compound; space group; system; method; net moment [μB/atom]
trigonal LaMnSbO6 (11-20); P312; 10.2-Å-thick slab; DFT-HSE06; 0.33